DFT results

formula & system & theory & remark & gallium-71 quadrupolar coupling C_Q [MHz] \\
\hline
InGaZnO4 quenched into the amorphous state at 3 K ps⁻¹ & Ga atom (bonded to 5 O; 2.52 Å from the defect) at interstitial H (charge +1; as a hydroxyl; nearest metals Ga at 2.5 Å, Zn at 2.7 Å, Zn at 2.7 Å, In at 2.8 Å and Zn at 2.8 Å) & LAK on r2SCAN geometries & such values missed their lab check; a learned potential made the glass & 26.4 \\